First-principles data

crystal, symmetry, case, method, result
Co1 Ge1, F-43m, -, GGA-PBE, heat of formation 0.49 eV per atom
NbTa2C2Si, P-3m1, -, GGA-PBEsol, heat of formation -0.52 eV per atom
Ge1 Si1 W1, P3_212, -0.75% axial strain in the [0001] direction, r2SCAN+D3(BJ)-ATM, calculated Eg 0.00 eV
In1 N2 Sc1, Pna2_1, "+2.4% [100] uniaxial strain, lateral dimensions fixed", GGA-PBEsol, strain energy 5.401 meV/atom; uniaxial stress (tension positive) 4.930 GPa